When the (100) ordered Ba0.5Ca0.5 surface [P4/nmm, tetragonal] (9.3 Å slab) is calculated with PET-OMat-S (machine-learned potential), the γ_surf is 0.31 J/m2.
We ran r²SCAN on the (100) SrRhSn surface [P4/nmm, tetragonal] (9.0 Å slab) and found that its D(E) averaged from about 0.2 eV below to about 0.2 eV above EF is 0.477 states/eV per atom.
When a neutral Ga monovacancy (12-fold site) in ScRhGa5 [P4/mmm, tetragonal] (28-atom simulation cell) is calculated with GGA-PBEsol, the D(E) averaged from about 0.4 eV below to about 0.4 eV above EF is 0.333 states/eV per atom.
When a neutral native Zr interstitial in BaZrIr [P4/nmm, tetragonal] (24-atom simulation cell) is calculated with SOGGA, the D(E) averaged from about 0.4 eV below to about 0.4 eV above EF is 0.907 states/eV per atom.
We ran GGA-PBEsol on Sb substituting for As in CuAl3As2Se2 [P-4m2, tetragonal] (1 out of 8) and found that its ΔE_sub is 0.96 eV.
We ran GW (G₀W₀@r2SCAN) on Mg3CrN4 [Pmn21, orthorhombic] and found that its computed widest gap in the density of states around EF is 3.497 eV and its computed E_gap (HOMO-LUMO) is 3.497 eV.
We ran GGA-PBEsol on Sb substituting for Te in a sheet of Li2TeI6 (1 in 7) and found that its computed widest gap in the density of states around EF is 1.733 eV and its computed E_gap (HOMO-LUMO) is 0.102 eV.
We ran GGA-PBEsol on the (100) surface of LaAu2ZnGa [I-4m2] (6.5 Å film) and found that its γ_surf is 1.16 J/m2.
When the (010) surface of TlSbO4 [Cmmm] (10.8 Å film) is calculated with HSE, the electron affinity (EA) is 6.88 eV.
We ran r²SCAN on the (100) IrRh2Zn surface [I-4m2, tetragonal] (5.7 Å slab) and found that its ⟨dNN⟩ is 2.619 angstrom, its slab thickness d between the centres of the outermost atoms is 4.003 angstrom and its minimum interatomic distance is 2.582 angstrom.
When Rb2IrO2F4 [C2/m, monoclinic] is calculated with GGA-PBEsol, the D(E) averaged from about 0.2 eV below to about 0.2 eV above EF is 0.542 states/eV per atom, the spin polarization near the Fermi level is 98.45 %, the Voigt–Reuss–Hill shear modulus is 11.62 GPa, the polycrystalline Young's modulus (Hill) is 30.05 GPa, the largest on-site spin moment is 0.335 μ_B and the Poisson's ratio (Voigt–Reuss–Hill average) is 0.293.
When the (110) NaCaP surface [F-43m, cubic] (19.0 Å slab) is calculated with r²SCAN, the VBM depth below vacuum is 3.94 eV.
We ran v2-sregTM on the (100) Y3CBi surface [P4/mbm, tetragonal] (6.9 Å slab) and found that its computed Eg is 0.00 eV.
When the (100) TiPdNiAu surface [I-4m2, tetragonal] (11.5 Å slab) is calculated with r²SCAN, the computed Eg is 0.00 eV.
When Si substituting for As (site 3 of 4) in Hf2Zr2Ni3As8 [P-4m2, tetragonal] (doped with 12.5% silicon) is calculated with GGA-PBEsol, the D(E) averaged from about 0.4 eV below to about 0.4 eV above EF is 0.494 states/eV per atom.
When Sn substituting for Al in YGaAl2 [P4/mmm] (1 in 16) is calculated with r²SCAN, the lattice constant a is 4.232 angstrom, the unit-cell parameter c is 4.323 angstrom, the average distance from the dopant site to its 12 nearest neighbors is 3.100 angstrom and the relative change in volume per atom is 1.788 %.
We ran BEEF-vdW on As substituting for Ge (3-fold site) in La3Co2Ge4 [C2/m, monoclinic] (1 out of 12) and found that its D(E) averaged from about 0.4 eV below to about 0.4 eV above EF is 0.696 states/eV per atom.
When a nanosheet of Zr6PS9Te2 (far configuration) is calculated with r²SCAN, the computed widest gap in the density of states around EF is 1.021 eV and the computed E_gap (HOMO-LUMO) is 1.021 eV.
We ran r²SCAN on ordered Sr2Si0.5Ge0.5O4 [F222, orthorhombic] (remark: doubtful) and found that its orientationally averaged effective hole mass (harmonic average) is 2.330 m0.
When CrPdAg2 [P4/mmm, tetragonal] is calculated with HSE, the computed Eg is 0.00 eV.
When N substituting for O (site 2 of 2) in a sheet of scandium oxyiodide (1 out of 8) is calculated with HSE (remark: doubtful), the vacuum work function is 6.48 eV.
We ran AM05 on TiMoC [R3m, rhombohedral] and found that its D(E) averaged from about 0.4 eV below to about 0.4 eV above EF is 0.751 states/eV per atom.
We ran MACE-MPA-0 (machine-learned potential) on Al substituting for Ni (site 3 of 3) in VPd4Ni3Ge4 [P-4m2, tetragonal] (1 out of 12) and found that its ΔE_sub is 0.28 eV.
When the (100) MgZn2S2Se surface [Imm2, orthorhombic] (11.7 Å slab) is calculated with r²SCAN, the computed lowest direct bandgap is 2.882 eV.
We ran PBE0 on AuBS2 [P21, monoclinic] and found that its computed Eg is 2.28 eV.
When the (10-10) surface of Ti2CSb [P63/mmc] (5.6 Å film) is calculated with GGA-PBEsol, the D(E) averaged from about 0.2 eV below to about 0.2 eV above EF is 0.896 states/eV per atom.
When FeCo3Ni2 [C2/m] is calculated with MEAM (force field), the cell volume per atom is 11.2 Å^3/atom.
When the (100) CoMnS3 surface [P21/m, monoclinic] (22.6 Å slab) is calculated with PET-OMat-S (machine-learned potential), the γ_surf is 0.54 J/m2.
When neutral Ne at an interstitial site in PtSe [P42/m, tetragonal] (32-atom simulation cell) is calculated with HSE, the computed widest gap in the density of states around EF is 0.833 eV and the computed E_gap (HOMO-LUMO) is 0.833 eV.
We ran HSE on the (110) surface of NbRh2Al3 [P4/mmm] (8.3 Å film) and found that its D(E) averaged from about 0.2 eV below to about 0.2 eV above EF is 0.469 states/eV per atom.
When CaPdAs2 [P21/m] is calculated with GGA-PBEsol, the D(E) averaged from about 0.4 eV below to about 0.4 eV above EF is 0.343 states/eV per atom.
When the (101) Zr4PtGa surface [P4/mcc, tetragonal] (8.4 Å slab) is calculated with DFT-LDA (remark: doubtful: it includes the strain energy of another functional's geometry), the γ_surf is 1.93 J/m2.